DFT results

ZnSnP2 (P-4m2)
functional: DFT-r2SCAN
electron DOS mass mde: 0.31 m_0
NC (300 K): 4.3e+18 cm^-3
splitting between the lowest and second-lowest conduction bands: 0.64 eV
effective hole mass: 0.40 m_0
mdh*: 0.93 m_0
valence band effective density of states Nv at room temperature: 2.3e+19 cm^-3

HfGeB2O6 (R-3, No. 148)
functional: DFT-r2SCAN
electron DOS mass mde: 2.7 m_0
NC (300 K): 1.1e+20 cm^-3
splitting between the lowest and second-lowest conduction bands: 0.36 eV
effective hole mass: 1.7 m_0
mdh*: 5.5 m_0
valence band effective density of states Nv at room temperature: 3.2e+20 cm^-3

CdCoPuO6 (P-31c)
functional: r2SCAN+U
electron DOS mass mde: 15 m_0
NC (300 K): 1.4e+21 cm^-3
splitting between the lowest CB and the next like-spin CB: 0.02 eV
effective hole mass: 2.7 m_0
mdh*: 4.5 m_0
valence band effective density of states Nv at room temperature: 2.4e+20 cm^-3

CuScSnTe2Se (Cmcm)
functional: DFT-r2SCAN
electron DOS mass mde: 1.6 m_0
NC (300 K): 5e+19 cm^-3
splitting between the lowest and second-lowest conduction bands: 0.04 eV
effective hole mass: 0.55 m_0
mdh*: 0.87 m_0
valence band effective density of states Nv at room temperature: 2e+19 cm^-3

AlSc2Na3Se6 (C2/m, No. 12)
functional: DFT-r2SCAN
electron DOS mass mde: 1.6 m_0
NC (300 K): 5e+19 cm^-3
splitting between the lowest and second-lowest conduction bands: 0.51 eV
effective hole mass: 0.76 m_0
mdh*: 1.7 m_0
valence band effective density of states Nv at room temperature: 5.4e+19 cm^-3

C12H11ClN4O (P-1, No. 2)
functional: r2SCAN+rVV10
electron DOS mass mde: 6.5 m_0
NC (300 K): 4.1e+20 cm^-3
splitting between the lowest and second-lowest conduction bands: 0.15 eV
effective hole mass: 9.4 m_0
mdh*: 10 m_0
valence band effective density of states Nv at room temperature: 8.1e+20 cm^-3

Tl3KCs4Br8 (R-3m, No. 166)
functional: r2SCAN+rVV10
electron DOS mass mde: 0.54 m_0
NC (300 K): 1e+19 cm^-3
splitting between the lowest and second-lowest conduction bands: 0.59 eV
effective hole mass: 2.4 m_0
mdh*: 4.4 m_0
valence band effective density of states Nv at room temperature: 2.3e+20 cm^-3

CoLa4O8 (Cmmm, No. 65)
functional: r2SCAN+U
electron DOS mass mde: 2.2 m_0
NC (300 K): 7.9e+19 cm^-3
splitting between the lowest CB and the next like-spin CB: 1.34 eV
E_CBM(opposite spin) − E_CBM: 0.16 eV
effective hole mass: 3.8 m_0
mdh*: 2.4 m_0

KNaTiO3 (C2/c)
functional: DFT-r2SCAN
electron DOS mass mde: 5.8 m_0
NC (300 K): 3.5e+20 cm^-3
splitting between the lowest and second-lowest conduction bands: 0.41 eV
effective hole mass: 2.8 m_0
mdh*: 4.2 m_0
valence band effective density of states Nv at room temperature: 2.2e+20 cm^-3

C32H28N6NiO4 (P-1, No. 2)
functional: r2SCAN+rVV10
electron DOS mass mde: 14 m_0
NC (300 K): 1.3e+21 cm^-3
splitting between the lowest CB and the next like-spin CB: 0.11 eV
E_CBM(opposite spin) − E_CBM: 0.10 eV
mdh*: 9.3 m_0
valence band effective density of states Nv at room temperature: 7.1e+20 cm^-3

C3H6O2 (P21/c, No. 14)
functional: r2SCAN+rVV10
electron DOS mass mde: 2.9 m_0
NC (300 K): 1.3e+20 cm^-3
splitting between the lowest and second-lowest conduction bands: 0.17 eV
effective hole mass: 5.9 m_0
mdh*: 7.0 m_0
valence band effective density of states Nv at room temperature: 4.6e+20 cm^-3

PuFeTlO6 (P-31c, No. 163)
functional: DFT-r2SCAN
electron DOS mass mde: 7.5 m_0
NC (300 K): 5.2e+20 cm^-3
splitting between the lowest CB and the next like-spin CB: 0.01 eV
effective hole mass: 4.0 m_0
mdh*: 6.0 m_0
valence band effective density of states Nv at room temperature: 3.6e+20 cm^-3